Computed values

Zr₅Sb₃Se (space group P6₃/mcm); DFT-HSE06; N(E) within ~0.4 eV of E_F: 0.477 states/eV per atom